Calculated properties

| formula | space group | method | heat of formation [eV atom⁻¹] |
|---|---|---|---|
| K2Sn2BiAs | Pmn21 | DFT-r2SCAN | -0.41 |
| lithium molybdenum phosphide LiMoP2 | R-3m | r2SCAN+rVV10 | -0.55 |
| Hf2B2Bi | P-6m2 | rev-vdW-DF2 | -0.56 |
| AgSbP2S6 | R-3 | DFT-r2SCAN | -0.29 |